## cubic Cr-Ir compound Cr$_3$Ir [Pm$\bar{3}$m]
PBEsol results
DOS within ~0.2 eV of E$_F$: 1.262 states/eV per atom
average electron speed at the Fermi level: 4.088 10⁵ m/s
G$_H$: 118.6 GPa
Hill-averaged Young's modulus: 314.6 GPa
C11: 401.1 GPa
C12: 252.3 GPa

## LuNi$_2$ Laves phase, lattice fixed to that of PuNi$_2$
AM05 results
remark: doubtful: a control may not isolate what it is meant to, or may not be quite as described
DOS within ~0.2 eV of E$_F$: 0.520 states/eV per atom

## orthorhombic ruthenium cobalt nickel silicide (RuCoNiSi$_6$) [Imm2], at 3 gigapascals
r2SCAN results
DOS within ~0.2 eV of E$_F$: 0.303 states/eV per atom

## tetragonal Sc-Ti-Fe compound ScTi$_2$Fe$_3$ [P4/mmm]
r2SCAN results
DOS within ~0.2 eV of E$_F$: 0.485 states/eV per atom